formula & symmetry & case & functional & remark & electron affinity χ [eV] \\
\hline
Mo$_{3}$W$_{2}$S$_{9}$Se & - & neutral Se-on-S antisite defect (site 1 of 9) in a sheet, 30 atoms/cell & r2SCAN meta-GGA & doubtful & 4.06 \\
MgSn$_{3}$O$_{4}$ (magnesium tin oxide) & C2/m, No. 12 & 2D slab, 2L & HSE06+D3 & - & 2.79 \\
GaInSTe & R3m, No. 160 & 2D slab, 3L & r2SCAN+D3(BJ)-ATM+SOC & doubtful & 5.43 \\
Cs$_{2}$LiCrBr$_{6}$ (cesium lithium chromium bromide) & P-3m1, No. 164 & (10-10) facet, d$_{slab}$ = 6.4 Å & HSE06 hybrid DFT & - & 3.36 \\